CsAgYBr6 in C2
functional: r²SCAN+rVV10
field gradient Vzz (Cs): -4.17 ×10²¹ V/m²
field gradient's asymmetry (Cs): 0.05
quadrupole coupling size (Cs): 0.346 MHz
highest NQR line (Cs): 0.074 MHz
field gradient Vzz (Ag): -5.52 ×10²¹ V/m²
field gradient's asymmetry (Ag): 0.01

MgBe13 in Fm-3c
functional: r²SCAN
interband ε2 (3 eV): 13
interband ε2 (5 eV): 9.5

Ba2In2Bi2As in C2/m
functional: r²SCAN+rVV10
states at the Fermi level per eV per atom of its element (As 4p): 0.11

Sr2Ag3In6 in P-62m
functional: r²SCAN
elastic constant (C11): 80.6 GPa
elastic constant (C12): 42.6 GPa
elastic constant (C13): 34.3 GPa
elastic constant (C33): 70.7 GPa
elastic constant (C44): 20.5 GPa